DFT results

DFT-PBEsol gives a Mn(Si) center in Ge5Si in P21 (1 out of 4) (remark: doubtful) an energy of substitution of 1.85 eV.

DFT-PBE predicts that a Sr(K) center in body-centered cubic elemental potassium (1 out of 32) has an energy of substitution of 0.40 eV.

DFT (r2SCAN) gives a Mg(Ca) center in perovskite CaNiH3 (1 out of 8) (remark: doubtful: it includes the strain energy of another functional's geometry) an energy of substitution of 1.64 eV.

PET-OMAD-S+D3(BJ) (machine-learned potential) gives a Ti(Y) center in rocksalt yttrium(III) nitride (1 out of 16) an energy of substitution of 0.81 eV.

DFT-PBEsol predicts that a Cd(Ga) center in Ge2SbGaTe5 in P3m1 (1 out of 4) (remark: doubtful: it includes the strain energy of another functional's geometry) has an energy of substitution of -0.01 eV.

SevenNet-0+D3(BJ) (machine-learned potential) gives a N(O) center (site 1 of 8) in MgZnO2 in Cm (1 out of 16) an energy of substitution of 5.03 eV.

optB88-vdW gives an Au(Mg) center (next to 4 In and 8 Mg) in Mg6AgIn in P4/mmm (1 out of 24) (remark: doubtful: it includes the strain energy of another functional's geometry) an energy of substitution of -0.79 eV.

optB86b-vdW predicts that C substituting for Ge (site 4 of 5) in SiGe7 in Amm2 (1 in 28) (remark: doubtful: it includes the strain energy of another functional's geometry) has an energy of substitution of 2.13 eV.

DFT-PBEsol predicts that an In(Ge) center in GeSi3C3Sn in P3m1 (1 out of 4) has an energy of substitution of 0.12 eV.

DFT (LDA) predicts that a Cl(Se) center in WMoSeSTe2 in P3m1 (1 out of 4) (remark: doubtful: it includes the strain energy of another functional's geometry) has an energy of substitution of 0.18 eV.

DFT (r2SCAN) predicts that a W(Ti) center in HfTiN2 in P4/mmm (1 out of 8) has an energy of substitution of 3.88 eV.

DFT-PBEsol predicts that Nb substituting for W (site 2 of 2) in WN in P63/mmc (1 in 16) (remark: doubtful: it includes the strain energy of another functional's geometry) has an energy of substitution of -2.10 eV.

DFT-PBE predicts that an As(Se) center in Cd2Zn2SeTe3 in R3m (1 out of 4) has an energy of substitution of 1.73 eV.

DFT-PBE gives a Sn(N) center in zincblende gallium mononitride (1 out of 27) an energy of substitution of 7.75 eV.

DFT (LDA) gives Bi substituting for Se (site 3 of 3) in Mo2Se3Te in P3m1 (under -1.5% of biaxial strain in the (0001) plane, 1 in 12) (remark: doubtful: it includes the strain energy of another functional's geometry) an energy of substitution of 2.15 eV.

AM05 gives a Ba(La) center (site 2 of 2) in cubic lanthanum sesquioxide (1 out of 16) (remark: doubtful: it includes the strain energy of another functional's geometry) an energy of substitution of 4.02 eV.

MACE-MPA-0 (machine-learned potential) gives a Ga(Sn) center in Mg2SnSe3 in Immm (1 out of 5) an energy of substitution of -0.17 eV.

PBE+rVV10L gives Ru substituting for Os in Os in P63/mmc (1 in 36) (remark: doubtful: it includes the strain energy of another functional's geometry) an energy of substitution of -0.04 eV.

rev-vdW-DF2 predicts that a Cl(S) center (site 3 of 3) in Hf2ZrS3Se3 in P3m1 (1 out of 12) has an energy of substitution of 0.01 eV.

RPBE gives Sb substituting for S in wurtzite CdS in P63mc (1 in 18) an energy of substitution of 2.83 eV.

PBE+D3(BJ) gives a Zn(Ga) center in GaS (gallium monosulfide) in R-3m (1 out of 14) an energy of substitution of 0.81 eV.

PET-OMat-S (machine-learned potential) gives a Sb(Be) center in BeBr2 (beryllium dibromide) in C2/c (1 out of 10) (remark: doubtful: it includes the strain energy of another functional's geometry) an energy of substitution of 2.78 eV.

DFT-PBE predicts that an In(Cr) center in Mo3CrN4 in P-3m1 (1 out of 4) (remark: doubtful) has an energy of substitution of 3.89 eV.

DFT (r2SCAN) predicts that a Be(Al) center (site 1 of 5) in Ga2Al5As5Sb2 in Cm (1 out of 15) (remark: doubtful) has an energy of substitution of 0.87 eV.

DFT-PBEsol predicts that a Cl(Te) center (next to 1 Cd and 3 Mg) in MgCdZnTe3 in P63mc (1 out of 18) has an energy of substitution of 0.04 eV.

PET-OMat-S (machine-learned potential) gives a Ga(In) center in YScInN3 in Imm2 (1 out of 5) an energy of substitution of -0.19 eV.

MACE-MPA-0 (machine-learned potential) predicts that Cr substituting for W in 2H-WS2 in P63/mmc (1 in 8) (remark: doubtful: it includes the strain energy of another functional's geometry) has an energy of substitution of 1.14 eV.

vdW-DF2 gives a B(C) center in Ti2CN in P4/mmm (1 out of 8) (remark: doubtful: it includes the strain energy of another functional's geometry) an energy of substitution of 0.91 eV.

DFT (LDA) predicts that a S(N) center in Ga4PN3 in P-43m (1 out of 12) (remark: doubtful) has an energy of substitution of -0.25 eV.

SevenNet-0 (machine-learned potential) predicts that a Ge(Sb) center in SrHfSb2 in R-3m (1 out of 14) has an energy of substitution of 0.50 eV.

DFT-PBEsol predicts that a Ta(Nb) center in NbC (columbium carbide) in I4/mmm (biaxial ε∥ = -0.8% on (001), doping level 1/16) has an energy of substitution of -0.09 eV.

SevenNet-0 (machine-learned potential) predicts that C substituting for F in Li2F in P-3m1 (1 in 9) has an energy of substitution of 7.68 eV.